Simulation summary

[PBEsol on HSE06 geometries] ordered Hf0.5Zr0.5O2 [Pc, no. 7], S(O), polar orthorhombic phase, Hf and Zr in alternate (001) planes, charge -1, spin 1/2, on the O site with 1 Hf and 2 Zr at a mean 2.11 Å, about C1 symmetry, nucleus: Zr with 6 O at 2.10 to 2.38 Å and 1 S at 2.37 Å, with the most spin (remark: hardly checked against measurements for such a metal; the orbital term is left out, and may be large; the isotropic part lacks core polarization): axial ⁹¹Zr hyperfine coupling b (A∥ = a + 2b) = 9.67 MHz
[r²SCAN ΔSCF on r²SCAN+rVV10 geometries] adsorbate-free W (110) facet, surface W atom (bonded to 10 W, and to Al of the adsorbate; level with the adsorbate-free surface's top heavy atom; one of 3 alike) beside the adsorbed product of the step AlMe* → Al* + Me* (earlier: AlMe3 monomer dissociates at its bond to Me, then the fragment gives Me to the face), adsorption density 0.88 nm⁻² (remark: its lab check passed, but had no case like this; the product may have lower forms): core-level W 4f7/2 binding energy (from the Fermi level, calibrated to one measured line) = 30.96 eV, core-level W 4f7/2 binding-energy shift (relative to the substrate's own line) = -0.43 eV, initial-state part of the W 4f7/2 shift (relative to the substrate's own line) = -0.35 eV, final-state (screening) part of the W 4f7/2 shift (relative to the substrate's own line) = -0.08 eV
[HSE06 hybrid DFT] Ge (germanium), nearest-neighbor V(Ge)–In(Ge) pair, at the measured lattice, charge -2, spin 1/2, about C2h symmetry, nucleus: Ge with 4 Ge at 2.45 to 2.49 Å, 4.61 Å from the atom with the most spin, mean of 2 alike (remark: probably depends on the cell's size; sensitive to the k-mesh; the isotropic part lacks core polarization): principal ⁷³Ge hyperfine value (smallest in size) = 2.10 MHz, principal ⁷³Ge hyperfine value (middle in size) = 2.24 MHz, principal ⁷³Ge hyperfine value (largest in size) = 2.70 MHz
[TASK] H_i in the interfacial region of Al2O3 on Si(001), 1.0 Å into a-Al2O3 from interface 2, where Al2O3 meets the lower (001) face of Si, +1 charge: 1 O neighbour(s), -1 charge: 1 Si neighbour(s) (remark: one site in one model; one charge is only metastable; its rebonding leaves an atom further out short of a bond; the same calculation in HSE06 missed its lab check): transition level above valence band of Si (+1/0) = 1.63 eV
[r2SCAN meta-GGA] amorphous In-Ga-Zn oxide (In:Ga:Zn = 5:1:3), O atom (bonded to 3 In and 1 Ga at 2.00 to 2.25 Å), defect-free, quenched sample 6 (remark: such values missed their lab check; a learned potential made the glass): quadrupole coupling C_Q of ¹⁷O = 4.15 MHz, field-gradient asymmetry η = 0.13
[LAK on r²SCAN geometries] amorphous Ga-Zn-O with Ga:Zn = 1:1, Ga atom (bonded to 4 O; 2.07 Å from the defect) at an O vacancy (charge +2; the missing O was bonded to 2 Ga and 1 Zn; nearest metals Ga at 2.0 Å, Ga at 2.1 Å, Zn at 2.5 Å, Ga at 3.3 Å and Ga at 3.4 Å) (remark: such values missed their lab check; a learned potential made the glass): quadrupole coupling C_Q of ⁷¹Ga = -18.6 MHz
[HSE06 hybrid DFT] HfO2 [Pca21], Ti on Hf's site next to interstitial O, charge +1, spin 1/2, about C1 symmetry, nucleus: O with 1 O at 1.31 Å, 1 Ti at 2.16 Å and 1 Hf at 2.22 Å, part of the defect and with the most spin (remark: this charge is never the stable one; the electron may be partly the host's own; the sign means little, as η is near 1): quadrupole coupling eQVzz/h of ¹⁷O = -12.6 MHz, field-gradient asymmetry η = 0.95
[DFT (PBEsol)] Ru (ruthenium) [P6_3/mmc, no. 194], randomly distributed substitutional S on Ru sites, N_defects/N_sites = 12.0/100 (remark: many defects may have changed form on relaxing): root-mean-square displacement of the atoms from their lattice sites = 0.25 Å, largest principal strain against the perfect crystal at equal volume (in any cell, uncertain by up to 2 points) = 0.9 %